Calculated properties

1. Fe at the Σ3 (112)[1-10] symmetric tilt grain boundary in fcc Cu, substituting on the most open Cu site, one solute atom per 0.63 nm²: DFT-r2SCAN (remark: this method missed its lab check) energy change on moving the solute from a substitutional site in bulk Cu to the segregation site -0.04 eV
2. bare W(110), band of the C-H stretch of CH bonded to two C and Ru (5 modes per cell) at the reacting site after the step RuCp2 → Ru(C5H5)* + C5H5*, 1.1 nm² cell: DFT-PBEsol (remark: not checked against measurements; the product may have lower forms) absolute IR intensity A per cell (E-field perpendicular to the surface) 1.5 km/mol
3. anatase cell of 16 TiO2 units with 1 Gd and 1 Ta occupying Ti positions, minimum-energy configuration among those examined, at zero applied stress: DFT (LDA) (remark: the same calculation in r2SCAN+rVV10 missed its lab check; the rutile cell can't hold a distortion that may lower it; these methods wrongly put other TiO2 phases below rutile) total energy with respect to the rutile phase -19.6 meV per formula unit
4. OsSi (osmium monosilicide) in Pm-3m, isolated 1.46 nm thick (110) slab, 7-atomic-layer-thick film: DFT-r2SCAN (remark: not checked against measurements) energy per atom relative to the bulk crystal at 0 K 0.204 eV atom⁻¹, energy relative to bulk, normalised to the nominal surface area (T = 0 K) 1.87 J/m2
5. Mo2C (molybdenum hemicarbide) in Pbcn, Re_i: RPBE on r2SCAN geometries (remark: not checked against measurements; it pushes an atom of Mo off its site) dissolution energy of Re, referenced to bulk Re 6.05 eV
6. aminated monoclinic HfO2(001) with surface densities of 3.8 bridging NH2/nm² and 3.8 bridging OH/nm², band of the Hf-N stretch of NH bonded to three Hf (mixed with the bend of NH bonded to three Hf; the higher in wavenumber of 2 such; one mode per cell) at the reacting site after the step N-H* + HfCl4 → N-HfCl3* + HCl, simulation cell of 1.1 nm²: r2SCAN+rVV10 (remark: the product may have lower forms) average interatomic distance in the bonds that stretch 2.072 angstrom, Cartesian harmonic force constant k coupling the two atoms along their bond 11.3 eV/Å², portion of the band attributable to the stated motion 38 %
7. Ti on the Al site at the CSL interface between Al-terminated θ-CuAl2(001) and O-terminated α-quartz SiO2(0001), most open Al site, solute density 1/1.08 nm⁻², coincidence cell 3:5, twist 15°, ε(SiO2) = 3.5%, -0.4%: DFT-r2SCAN (remark: not checked against measurements; an idealized interface, with no sites tried inside the SiO2; the partner has distorted) segregation energy E_seg (zero: solute substituting in bulk CuAl2, negative: bound) 0.27 eV
8. C6H6_ads on rhodium (100): RPBE//rev-vdW-DF2 (remark: the same calculation in rev-vdW-DF2 missed its lab check) adsorbate binding energy (negative = attractive) -1.21 eV, ΔEf [CH4(g)/H2(g) reference] 5.79 eV
9. monoclinic zirconium oxide, Cl_O, O site in a shell of 3 Zr, mean radius 2.09 Å, charge states +1 and 0 with net moments of 0 μB and 1 μB respectively: HSE06 + one-dimensional multiphonon theory (remark: from an extrapolated curve; near or past the s-wave limit, so it only shows fast capture; such values missed their lab check badly, and real capture can be far faster) direct nonradiative multiphonon electron capture cross section at T = 300 K, initial charge state +1 3.9e-13 cm², direct nonradiative multiphonon electron capture cross section at T = 150 K, initial charge state +1 7.3e-13 cm², direct nonradiative multiphonon electron capture cross section at T = 450 K, initial charge state +1 2.8e-13 cm², nonradiative electron capture coefficient at 300 K, direct multiphonon emission, for a center initially in charge state +1 2.6e-06 cm³/s, local Arrhenius activation energy of the electron-capture cross-section σn at about 300 K, trap charge +1 before capture -0.02 eV
10. (0001) surface of ruthenium, initially bare, with 1.3 oxygen atoms added per square nanometer, recoil ejection of RuO from the surface, kick along the outward normal to the group RuO as a whole with ligands that it shared with its neighbours, which has 9 Ru-Ru and 2 O-Ru bonds to the surface and whose Ru lies 1.09 Å below the highest atom, 0.76 nm² cell at 0 K: r2SCAN+rVV10 on r2SCAN geometries (remark: the same calculation in r2SCAN missed its lab check on differences between elements' cohesive energies) rigid separation energy of neutral RuO from the surface (no atoms relaxed) 10.46 eV
11. hydroxylated (001) surface of anatase TiO2 with 4.7 terminal OH groups per nm², O atom (in HO2; bonded to H and O, and to Ti of the surface; donating an H bond to O) of the adsorbed product of the step OH* + H2O2 → OOH* + H2O, θ = 0.78 nm⁻²: PBEsol ΔSCF on r2SCAN+rVV10 geometries (remark: the real surface's full reconstruction is left out; the product may have lower forms; less sure, as electrons probably drifted into a level that the hole pulls down) BE(O 1s) relative to E_vac of the surface prior to adsorption (single-line experimental calibration) 539.22 eV, ΔEB(O 1s) relative to the substrate line 3.53 eV
12. Al(CH3)Cl2_ads on cobalt (0001): r2SCAN+rVV10//rev-vdW-DF2 (remark: the same calculation in rev-vdW-DF2 missed its lab check; a bond is so stretched that an adsorbate may be little more than its pieces; some starts fell apart, so it may be short-lived) adsorbate binding energy (negative = attractive) -2.03 eV, E_f (vs. Al(s), CH4(g), HCl(g), H2(g)) -3.58 eV
13. amorphous In2O3, In atom (bonded to 6 O at 2.12 to 2.42 Å), defect-free, quenched sample 6: LAK on r2SCAN geometries (remark: such values missed their lab check, which had only other elements; a learned potential made the glass) quadrupole coupling constant C_Q of ¹¹⁵In 152 MHz
14. β-Ga2O3 in C2/m, Ca on Ga's site next to a vacancy of Ga, on the Ga site with 4 O neighbours at a mean 1.84 Å and the Ga site with 6 O neighbours at a mean 2.00 Å, net spin 2 μB at charge 0 and 1 μB at charge -1: DFT-HSE06 (remark: the same atoms are lower as another defect) configuration-coordinate difference ΔQ between the q = 0 and q = -1 equilibrium geometries 2.77 amu^½ Å, maximum atomic displacement between charge states 0 and -1 0.22 angstrom
15. interstitial H near the interface of orthorhombic HfO2(100) on amorphous SiO2, 0.9 Å into the amorphous SiO2 from interface 1, bonded to 1 O at charge +1, bonded to 1 Si at charge -1: TASK (remark: one site in one model; the H stays a proton, with its electrons on the stack's own atoms; the same calculation in HSE06 missed its lab check) effective correlation energy U for defect charge q = 0 -4.15 eV
16. one adsorbed zinc atom at a step with a triangular microfacet (B type) on the (111) surface of silver: RPBE (remark: the same calculation in r2SCAN+rVV10 missed its lab check on metal adatoms) adatom binding energy at the foot of the step, relative to the free atom (negative if bound) -0.771 eV
17. Pca2_1 Hf0.5Zr0.5O2(001) ferroelectric capacitor with Si-terminated CoSi2(001) electrodes under short-circuit boundary conditions, 8 cation planes thick, ordered alloy, fluorite-type CoSi2 strained to fit the film, abrupt single-domain model, polarization counted from cubic fluorite, with 1/2 O added and 1/2 H added for each outermost cation at its top interface, polarized toward the top interface, at the interface that the polarization points toward: r2SCAN+rVV10 (remark: not checked against measurements; the electrode is strained by up to 5.1%; an electrode reconstructed) Hf(film)–Si(electrode) contacts per unit interface area 15.1 per nm², smallest interatomic separation between film-side Hf and electrode-side Si 3.26 angstrom, mean contact distance d(Hf_film–Si_electrode) 3.32 angstrom, Zr(film)–Si(electrode) contacts per unit interface area 15.1 per nm², smallest interatomic separation between film-side Zr and electrode-side Si 3.29 angstrom, mean contact distance d(Zr_film–Si_electrode) 3.30 angstrom
18. bare monoclinic ZrO2(-111), reaction Zr(OiPr)* + iPrOH(g) → Zr(OiPr)2* + H* (on O) at a top Zr atom (originally bonded to 6 O), 1.33 nm² cell: r2SCAN+rVV10 (remark: not checked against measurements) reaction energy of ligand uptake -1.67 eV
19. Ni3Al (trinickel aluminide) in Pm-3m, P at a vacancy trap on the Al sublattice, P at a site neighboring 12 Ni: r2SCAN+rVV10 on rescaled r2SCAN geometries (remark: not checked against measurements; run without spin, though r2SCAN would give the crystal moments) interstitial P–vacancy binding energy without zero-point correction (positive = attractive) 3.97 eV, Eb(P–vacancy) for interstitial P (positive = bound, incl. r²SCAN ZPE) 4.03 eV
20. non-crystalline Ga-Zn oxide of metal composition Ga:Zn = 1:1, O vacancy holding one H (charge 0; as H on metal; the missing O was bonded to 1 Ga and 3 Zn; nearest metals Zn at 1.7 Å, Zn at 2.0 Å, Ga at 2.2 Å, Zn at 2.7 Å and Zn at 3.0 Å): DFT-HSE06 (remark: not checked against measurements; a learned potential made the glass; it may ionize in a larger cell) relative energy referenced to the average of the two adjacent charge states (if positive, not stable at any Fermi level) 1.04 eV
21. WS2, 5 layers, AbA/BaB/CbC/BcB/CbC stacking, stacking order: bottom → top, anions: uppercase: rev-vdW-DF2 (remark: not checked against measurements; this method probably binds layers somewhat too strongly) interlayer binding energy per interface 22.79 meV/Å^2
22. SiH3Cl adsorbed on Ni-terminated δ-Ni2Si(100) (axes b < a < c) precovered with 13.4 Si per nm², 1.05 nm² cell: r2SCAN+rVV10//rev-vdW-DF2 (remark: the same calculation in rev-vdW-DF2 missed its lab check on clean surfaces) adsorbate binding energy (negative = attractive) -0.39 eV
23. non-crystalline In-Ga oxide of metal composition In:Ga = 1:2, In atom (with a share of the trapped electrons; neighbours O at 2.09, 2.15, 2.16 and 2.45 Å; nearest metal Ga at 2.54 Å; 2.69 Å from the defect) at an O vacancy holding one H (charge -1; as H on metal; the missing O was bonded to 3 In and 1 Ga; nearest metals Ga at 1.8 Å, In at 2.2 Å, In at 2.4 Å, In at 2.7 Å and Ga at 2.8 Å): DFT-r2SCAN (remark: such values missed their lab check, which had only other elements; a learned potential made the glass; metals trap two of the electrons, and in HSE06 such forms are almost never as stable as charge +1; includes a lasting rearrangement of the glass) quadrupole coupling constant C_Q of ¹¹⁵In -486 MHz, quadrupole asymmetry parameter η 0.24
24. non-crystalline In-Zn oxide of metal composition In:Zn = 2:1, O atom (bonded to 3 In and 1 Zn at 2.09 to 2.18 Å), defect-free, melt-quenched sample 8: r2SCAN with semicore states (remark: such values missed their lab check; a learned potential made the glass) C_Q (e²qQ/h) of ¹⁷O 2.55 MHz